First-principles data

Q: What does r²SCAN give for ScKSe2 (P-3m1, No. 164)?
A: The lattice parameter a is 3.976 Å, the lattice constant c is 7.731 Å, the D_calc is 3.797 g/cc and the mean nearest-neighbour distance is 2.882 Å.

Q: What does r²SCAN give for GaIn3N2As2 (Cm, No. 8) (+1% biaxial strain in the (010) plane)?
A: The lattice parameter a is 12.51 Å, the unit-cell parameter b is 3.823 Å, the lattice constant c is 6.811 Å, the D_calc is 6.116 g/cc, the mean nearest-neighbour distance is 2.210 Å and the minimum distance from N to its nearest neighbors is 2.002 Å.

Task: estimate the HSE result for Cd2Si2PSbAs2 (C2, No. 5).
Answer: lattice parameter a 12.42 Å, unit-cell parameter b 5.962 Å, lattice constant c 5.991 Å, D_calc 4.909 g/cc, mean nearest-neighbour distance 2.404 Å and angle between the a and c axes of the conventional cell 117.1 deg

Task: estimate the r²SCAN result for Au2Ga2Te3Se (C2) (-1.2% biaxial strain in the (001) plane).
Answer: lattice parameter a 13.29 Å, unit-cell parameter b 6.119 Å, lattice constant c 6.237 Å, D_calc 7.291 g/cc, mean nearest-neighbour distance 2.570 Å and minimum distance from Te to its nearest neighbors 2.629 Å

Q: What does HSE give for AgCs5Cl4 (I4/mmm, No. 139) (+0.8% uniaxial strain along [001])?
A: The lattice parameter a is 5.065 Å, the lattice constant c is 36.18 Å, the D_calc is 3.271 g/cc, the mean nearest-neighbour distance is 3.525 Å, the minimum distance from Ag to its nearest neighbors is 3.582 Å and the largest Ag–ligand distance in the first coordination shell is 3.812 Å.

Task: estimate the GGA-PBEsol result for PdFeOTe (P4/nmm) (at 1.5 GPa).
Answer: lattice parameter a 3.856 Å, lattice constant c 8.227 Å, D_calc 8.305 g/cc, mean nearest-neighbour distance 2.319 Å, minimum distance from Pd to its nearest neighbors 2.701 Å and largest Pd–ligand distance in the first coordination shell 2.727 Å

Q: What does r²SCAN give for Co3Fe2Ge (P-3m1, No. 164) (-3% uniaxial strain along [0001])?
A: The lattice parameter a is 4.054 Å, the lattice constant c is 4.803 Å, the D_calc is 8.773 g/cc, the mean nearest-neighbour distance is 2.391 Å, the minimum distance from Fe to its nearest neighbors is 2.385 Å and the largest Fe–ligand distance in the first coordination shell is 2.850 Å.

Q: What does r²SCAN give for MgCaK2As2 (P-4m2, No. 115)?
A: The lattice parameter a is 4.804 Å, the lattice constant c is 7.757 Å, the D_calc is 2.712 g/cc and the mean nearest-neighbour distance is 3.029 Å.